DFT results

* additional B atom in a-Ti₃₅Si₂₂N₄₃, in one cell, at the most stable site, with nearby atoms N 1.48, Si 2.05, Si 2.14, Ti 2.26, Ti 2.33, Ti 2.52, Ti 2.88 Å away: r2SCAN meta-GGA (remark: a learned potential made the glass) Bader charge of B -0.26 e, rough partial volume of B 2.2 Å³, change in the cell's magnetic moment on adding B -2.04 μB, largest displacement of a host atom (one of Ti) 0.25 Å
* h-BN (space group P63/mmc), O on N's site next to interstitial H, at the measured lattice, charge 0: r2SCAN meta-GGA Bader charge of B (one atom 1.0 Å from the defect's centre) 2.14 e, Bader charge of B (mean over 2 atoms 1.9 Å from the defect's centre) 2.26 e, Bader charge of N (mean over 2 atoms 2.2 Å from the defect's centre) -2.21 e, Bader charge of N (mean over 2 atoms 2.6 Å from the defect's centre) -2.21 e, Bader charge of B (one atom 3.0 Å from the defect's centre) 2.22 e, Bader charge of N (mean over 2 atoms 3.0 Å from the defect's centre) -2.22 e
* W(110) (clean surface), B atom (in BH2; bonded to 2 H, and to 4 W of the surface) of the adsorbed product of the step BH3 → BH2* + H*, areal coverage of 0.88 per square nanometer: r²SCAN on r²SCAN+rVV10 geometries (remark: the product may have lower forms) Bader charge of B (ground state) 0.33 e, Bader charge of B (with the core hole, counting its charge) -0.95 e, adsorbate's gain of Bader electrons with the core hole (which overstates the charge transfer) 1.08
* MoP (space group P-6m2), B trapped at a vacancy of P, B next to 6 Mo: r2SCAN meta-GGA Bader charge of B -0.72 e, Bader volume of B 11.0 Å³